{"compound": "ErMoN2", "space_group": "Pnma", "system": "neutral N monovacancy (VN)", "method": "r2SCAN", "remark": "4f moments left out", "M_tot(with vacancy) − M_tot(pristine) [μ_B]": 0.00}
{"compound": "ScMoO4", "space_group": "C2/m", "system": "neutral O monovacancy (VO)", "method": "r2SCAN", "M_tot(with vacancy) − M_tot(pristine) [μ_B]": 0.00}
{"compound": "HgZnAsBr", "space_group": "Pmma", "system": "neutral Br vacancy", "method": "r2SCAN", "M_tot(with vacancy) − M_tot(pristine) [μ_B]": 0.00}
{"compound": "La2O2(CO3) (lanthanum oxycarbonate)", "space_group": "C2/c", "system": "neutral La monovacancy (VLa)", "method": "r2SCAN", "M_tot(with vacancy) − M_tot(pristine) [μ_B]": 1}
{"compound": "Sr11LaFe6Mo6O36", "space_group": "P1", "system": "neutral Fe monovacancy (VFe)", "method": "r2SCAN+U", "M_tot(with vacancy) − M_tot(pristine) [μ_B]": -4}
{"compound": "NiSb2O6", "space_group": "P42/mnm", "system": "neutral O vacancy", "method": "r2SCAN", "M_tot(with vacancy) − M_tot(pristine) [μ_B]": 0.00}
{"compound": "MgZrO3 (magnesium zirconate)", "space_group": "P2_1/c", "system": "neutral O monovacancy (VO)", "method": "r2SCAN", "M_tot(with vacancy) − M_tot(pristine) [μ_B]": 0.00}
{"compound": "CdZn2O3", "space_group": "Cc", "system": "neutral O monovacancy (VO)", "method": "r2SCAN", "M_tot(with vacancy) − M_tot(pristine) [μ_B]": 0.00}
{"compound": "MnPt4Cu3", "space_group": "I4/mmm", "system": "neutral Pt monovacancy (VPt)", "method": "r2SCAN", "M_tot(with vacancy) − M_tot(pristine) [μ_B]": 0.01}
{"compound": "Lu2Cu2Ag", "space_group": "P4/mbm", "system": "neutral Cu vacancy", "method": "r2SCAN", "M_tot(with vacancy) − M_tot(pristine) [μ_B]": 0.00}
{"compound": "Ba2Ag2Te3", "space_group": "C2/m", "system": "neutral Ag monovacancy (VAg)", "method": "r2SCAN", "M_tot(with vacancy) − M_tot(pristine) [μ_B]": 0.00}
{"compound": "GeSiTe3", "space_group": "R-3", "system": "neutral Ge monovacancy (VGe)", "method": "r2SCAN+rVV10", "M_tot(with vacancy) − M_tot(pristine) [μ_B]": 0.00}
{"compound": "Y3AgN", "space_group": "Cmcm", "system": "neutral N monovacancy (VN)", "method": "r2SCAN", "M_tot(with vacancy) − M_tot(pristine) [μ_B]": 0.63}
{"compound": "Bi6WO12", "space_group": "R-3", "system": "neutral O monovacancy (VO)", "method": "r2SCAN", "M_tot(with vacancy) − M_tot(pristine) [μ_B]": 0.00}
{"compound": "FeB2 (iron diboride)", "space_group": "Pnma", "system": "neutral Fe monovacancy (VFe)", "method": "r2SCAN", "M_tot(with vacancy) − M_tot(pristine) [μ_B]": 0.00}
{"compound": "Ti2MnPdSb2", "space_group": "R3m", "system": "neutral Pd monovacancy (VPd)", "method": "r2SCAN", "M_tot(with vacancy) − M_tot(pristine) [μ_B]": 0.11}
{"compound": "Sr3Ge2N2", "space_group": "P2_1/m", "system": "neutral N monovacancy (VN)", "method": "r2SCAN", "M_tot(with vacancy) − M_tot(pristine) [μ_B]": 0.00}
{"compound": "Sn3WO6", "space_group": "C2/c", "system": "neutral O monovacancy (VO)", "method": "HSE06", "M_tot(with vacancy) − M_tot(pristine) [μ_B]": 0.00}
{"compound": "AgCuGa2Se4", "space_group": "I-4", "system": "neutral Cu monovacancy (VCu)", "method": "r2SCAN", "M_tot(with vacancy) − M_tot(pristine) [μ_B]": 0.00}
{"compound": "L10 FeNi", "system": "neutral Ni monovacancy (VNi)", "method": "r2SCAN", "M_tot(with vacancy) − M_tot(pristine) [μ_B]": -0.10}
{"compound": "HfTiN2", "space_group": "P4/mmm", "system": "neutral N vacancy", "method": "r2SCAN", "M_tot(with vacancy) − M_tot(pristine) [μ_B]": 0.00}
{"compound": "CaHgO2", "space_group": "R-3m", "system": "neutral Hg monovacancy (VHg)", "method": "r2SCAN", "M_tot(with vacancy) − M_tot(pristine) [μ_B]": 0.00}
{"compound": "Ruddlesden-Popper Sr3Mo2O7", "space_group": "I4/mmm", "system": "neutral O monovacancy (VO)", "method": "r2SCAN", "M_tot(with vacancy) − M_tot(pristine) [μ_B]": 0.02}
{"compound": "TiWRe2", "space_group": "Fm-3m", "system": "neutral Ti monovacancy (VTi)", "method": "LDA", "M_tot(with vacancy) − M_tot(pristine) [μ_B]": 0.00}
{"compound": "La2Cu2Ag", "space_group": "P4/mbm", "system": "neutral Cu monovacancy (VCu)", "method": "r2SCAN", "M_tot(with vacancy) − M_tot(pristine) [μ_B]": 0.00}
{"compound": "NaScHfO4", "space_group": "Pmc21", "system": "neutral O vacancy", "method": "r2SCAN", "M_tot(with vacancy) − M_tot(pristine) [μ_B]": 0.00}
{"compound": "Hf3CuN", "space_group": "Cmcm", "system": "neutral N monovacancy (VN)", "method": "r2SCAN", "M_tot(with vacancy) − M_tot(pristine) [μ_B]": 0.00}
{"compound": "NaCuTe2", "space_group": "P4/nmm", "system": "neutral Cu monovacancy (VCu)", "method": "r2SCAN+rVV10", "M_tot(with vacancy) − M_tot(pristine) [μ_B]": 0.00}
{"compound": "Ti3VAl2N2", "space_group": "P3m1", "system": "neutral N monovacancy (v_N)", "method": "r2SCAN", "M_tot(with vacancy) − M_tot(pristine) [μ_B]": 0.43}
{"compound": "ZnBeSi2N4", "space_group": "Pc", "system": "neutral N monovacancy (VN)", "method": "r2SCAN", "M_tot(with vacancy) − M_tot(pristine) [μ_B]": 1}
{"compound": "Cu2MgIn2S5", "space_group": "Cm", "system": "neutral In monovacancy (VIn)", "method": "r2SCAN", "M_tot(with vacancy) − M_tot(pristine) [μ_B]": 2.44}
{"compound": "Ca4Al2Si2O11", "space_group": "C2", "system": "neutral O monovacancy (VO)", "method": "PBE0", "M_tot(with vacancy) − M_tot(pristine) [μ_B]": 0.00}